Simulation summary

Q: What does r2SCAN ΔSCF on r2SCAN+rVV10 geometries give for a surface Ru atom (bonded to 9 Ru, and to Mo of the adsorbate; level with the adsorbate-free surface's top heavy atom) beside the adsorbed product of the step MoCl5 → MoCl4* + Cl* on bare Ru(0001) (coverage 0.99 per nm²) (remark: its lab check passed, but had no case like this; the product may have lower forms)?
A: The Ru 3d5/2 binding energy (referenced to the Fermi level, calibrated to one measured line) is 279.96 eV, the EB(Ru 3d5/2) − EB(substrate Ru 3d5/2) is -0.03 eV, the ΔBE_initial(Ru 3d5/2) vs. substrate peak is -0.21 eV and the screening component of the substrate-referenced ruthenium 3d5/2 binding-energy shift is 0.18 eV.